[LAK on r²SCAN geometries] amorphous InGaZnO4 with a low mass density of 4.75 g cm⁻³, O atom (bonded to 1 In, 1 Ga and 2 Zn; 3.60 Å from the defect) at interstitial H (charge +1; as a hydroxyl; nearest metals In at 2.5 Å, In at 2.6 Å, In at 2.7 Å, Zn at 2.9 Å and Ga at 3.2 Å) (remark: such values missed their lab check; a learned potential made the glass): ¹⁷O QCC (C_Q) = 2.99 MHz